Simulation summary

Task: estimate the PET-MAD-S 1.6 (machine-learned potential) result for a neutral Sb vacancy (site 2 of 5) in In3Al2Sb5 in Cm (30-atom cell, from the pure elements).
Answer: ΔE$_{f}$ 2.6 eV

Task: estimate the DFT-r2SCAN result for a neutral Si-site vacancy ($\mathrm{V_{Si}}$) in YNi$_{2}$SiP in I4mm (vs. pure elements, 25 atoms/cell).
Answer: ΔE$_{f}$ 2.6 eV

Task: estimate the PET-OMat-S (machine-learned potential) result for neutral antisite Co on the Si sublattice ($\mathrm{Co_{Si}}$) (next to 4 Co, 2 Ge, 4 Ru and 4 Si) in Ru$_{3}$Co$_{3}$Ge$_{2}$Si$_{4}$ in Amm2 (vs. pure elements, 36 atoms/cell).
Answer: ΔE$_{f}$ 0.2 eV

Task: estimate the N12 result for a neutral Pd-on-In antisite (next to 1 Al, 5 In and 8 Pd) in Pd4In3Al in P4/mmm (32-atom cell, from the pure elements) (remark: doubtful: it includes the strain energy of another functional's geometry).
Answer: ΔE$_{f}$ 0.3 eV

Q: What does DFT-r2SCAN give for a neutral Cd-site vacancy ($\mathrm{V_{Cd}}$) (next to 4 Te) in ordered Cd$_{0.375}$Zn$_{0.625}$S$_{0.25}$Te$_{0.75}$ in Cm (vs. pure elements, 32 atoms/cell) (remark: doubtful)?
A: The ΔE$_{f}$ is 2.2 eV.

Task: estimate the DFT-r2SCAN result for a neutral Ti-site vacancy ($\mathrm{V_{Ti}}$) (next to 8 Ti) in Ti$_{4}$Rh$_{3}$ in R$\bar{3}$ (28-site supercell, μ_Rh at the Rh-rich limit).
Answer: ΔE$_{f}$ -0.3 eV

Task: estimate the DFT-HSE06 result for neutral antisite In on the As sublattice ($\mathrm{In_{As}}$) in ordered In$_{0.5}$Al$_{0.5}$As$_{0.5}$Sb$_{0.5}$ in Pmmn (vs. pure elements, 32 atoms/cell) (remark: doubtful: it includes the strain energy of another functional's geometry).
Answer: ΔE$_{f}$ 0.1 eV

Task: estimate the DFT-HSE06 result for a neutral Ge-site vacancy ($\mathrm{V_{Ge}}$) (site 2 of 2) in YGe$_{2}$TaO$_{8}$ in I$\bar{4}$ (vs. pure elements, 24 atoms/cell).
Answer: ΔE$_{f}$ 11.0 eV

Task: estimate the DFT-PBEsol result for a neutral Hf-site vacancy ($\mathrm{V_{Hf}}$) in HfTaC$_{2}$ in R$\bar{3}$m (vs. pure elements, 28 atoms/cell).
Answer: ΔE$_{f}$ 6.6 eV

Q: What does optB86b-vdW give for a neutral Te-on-Se antisite (site 7 of 7) in Ga7AlTeSe7 in P3m1 (48-atom cell, from the pure elements) (remark: doubtful: it includes the strain energy of another functional's geometry)?
A: The ΔE$_{f}$ is 0.6 eV.

Q: What does r2SCAN+D3(BJ)-ATM give for a neutral N self-interstitial ($\mathrm{N_{i}}$) in ZrWN in P4/nmm (vs. pure elements, 24 atoms/cell)?
A: The ΔE$_{f}$ is -3.3 eV.

Task: estimate the r2SCAN+SOC result for neutral antisite Ta on the Nb sublattice ($\mathrm{Ta_{Nb}}$) (site 2 of 7) in ordered Ta$_{0.0625}$Nb$_{0.9375}$ in Cmmm (32-site supercell, μ_Nb at the Nb-rich limit) (remark: doubtful: it includes the strain energy of another functional's geometry).
Answer: ΔE$_{f}$ 0.1 eV

Task: estimate the PET-OMat-S (machine-learned potential) result for a neutral S-site vacancy ($\mathrm{V_{S}}$) in Hf$_{2}$TiS$_{2}$Se$_{4}$ in P$\bar{3}$m1 (vs. pure elements, 36 atoms/cell) (remark: doubtful: it includes the strain energy of another functional's geometry).
Answer: ΔE$_{f}$ 1.7 eV

Task: estimate the DFT-HSE06 result for a neutral Hg self-interstitial ($\mathrm{Hg_{i}}$) in ordered Cd$_{0.625}$Hg$_{0.375}$S$_{0.5}$Se$_{0.5}$ in R3m (vs. pure elements, 48 atoms/cell) (remark: doubtful: it includes the strain energy of another functional's geometry).
Answer: ΔE$_{f}$ 2.2 eV

Q: What does DFT-PBEsol give for a neutral Al-on-Pt antisite in Mo6PtAl in P-4m2 (32-atom cell, from the pure elements)?
A: The ΔE$_{f}$ is -0.4 eV.

Q: What does PET-OMat-S (machine-learned potential) give for a neutral N vacancy (site 2 of 3) in Hf6N5 in C2/m (33-atom cell, N-rich)?
A: The ΔE$_{f}$ is 3.2 eV.

Task: estimate the DFT-r2SCAN result for neutral antisite Ru on the Ge sublattice ($\mathrm{Ru_{Ge}}$) in NbRuGe in P$\bar{6}$m2 (vs. pure elements, 36 atoms/cell) (remark: doubtful).
Answer: ΔE$_{f}$ 1.9 eV

Task: estimate the DFT (LDA) result for neutral antisite Ta on the Mo sublattice ($\mathrm{Ta_{Mo}}$) in TaMoS$_{4}$ in P$\bar{6}$m2 (vs. pure elements, 24 atoms/cell) (remark: doubtful: it includes the strain energy of another functional's geometry).
Answer: ΔE$_{f}$ -0.6 eV

Q: What does vdW-DF2 give for a neutral Ag vacancy in SrAgAl6 in P4/mmm (32-atom cell, from the pure elements) (remark: doubtful: it includes the strain energy of another functional's geometry)?
A: The ΔE$_{f}$ is 0.3 eV.

Task: estimate the DFT-PBEsol result for neutral antisite Ni on the Co sublattice ($\mathrm{Ni_{Co}}$) in MoCoNi$_{2}$Si$_{5}$ in I$\bar{4}$m2 (vs. pure elements, 45 atoms/cell).
Answer: ΔE$_{f}$ 0.3 eV

Task: estimate the r2SCAN+rVV10 result for neutral antisite Mn on the Te sublattice ($\mathrm{Mn_{Te}}$) in MnNiSTe in R3m (vs. pure elements, 28 atoms/cell) (remark: doubtful).
Answer: ΔE$_{f}$ 1.5 eV

Q: What does DFT-HSE06 give for a neutral Au-site vacancy ($\mathrm{V_{Au}}$) (next to 10 Au and 2 Pt) in PtAu$_{7}$ in Fm$\bar{3}$m (32-site supercell, μ_Au at the Au-rich limit) (remark: doubtful: it includes the strain energy of another functional's geometry)?
A: The ΔE$_{f}$ is 0.8 eV.

Q: What does DFT-HSE06 give for neutral antisite As on the Sc sublattice ($\mathrm{As_{Sc}}$) in CaScAsO in Pmma (vs. pure elements, 32 atoms/cell) (remark: doubtful: it includes the strain energy of another functional's geometry)?
A: The ΔE$_{f}$ is 5.5 eV.

Q: What does BLYP give for a neutral Li-site vacancy ($\mathrm{V_{Li}}$) (next to 4 Li and 4 Tl) in Li$_{3}$Tl in Fm$\bar{3}$m (32-site supercell, μ_Li at the Li-rich limit) (remark: doubtful: it includes the strain energy of another functional's geometry)?
A: The ΔE$_{f}$ is 0.7 eV.